Computed values

AlH2Cp adsorbed on Al/Co-terminated CoAl(110) / rev-vdW-DF2 / intra-adsorbate Al–C bond length 2.19 Å / max. Al-H bond length (adsorbate) 1.97 Å